First-principles data

| formula | functional | remark | thermochemical threshold energy at 0 K [eV] |
|---|---|---|---|
| EI fragmentation GaCl(OH) + e⁻ → [OH]⁺ + GaCl + 2e⁻ (gas phase) | ωB97M-V//ωB97X-D3(BJ) | not checked against measurements | 14.95 |